First-principles data

Compound; Space group; Case; Method; Result
FeGe2; Fmmm; -2% biaxial strain in the (001) plane; CHGNet 0.3.0 (machine-learned potential); cell volume per atom 14.3 Å^3/atom
MgNi₂O₃; Immm, No. 71; -; PBE+U; net spin moment 0.00 μB per atom
LiNiSn₂; P-3m1, No. 164; -; MACE-MPA-0 (machine-learned potential); minimum optical phonon frequency ω_min at the Γ point (imaginary modes negative) 116.4 cm-1
C₃NV₂Zr₂; R-3m, No. 166; -; PBEsol; "density 6.538 g/cm^3; mean NN distance 2.178 Å; lattice parameter a 3.124 Å; unit-cell parameter c 30.15 Å; V-site bond length averaged over the 6 nearest neighbours 2.121 Å"
B₃NP₂; Imm2, No. 44; -; PET-OMAD-S (machine-learned potential); cell volume per atom 9.5 Å^3/atom
La₄Sb₃; I-43d, No. 220; -2.4% [111] uniaxial strain, lateral dimensions fixed; PET-OMAD-S (machine-learned potential); "total energy per atom referenced to zero strain 4.514 meV/atom; uniaxial tensile stress (negative in compression) -1.925 GPa"
O₆SiSnZn₂; R3, No. 146; -; rigid-ion Morse (force field); compression modulus 159 GPa
MoSe₄Ta; P-6m2, No. 187; -; rev-vdW-DF2; formation energy per atom -0.73 eV/atom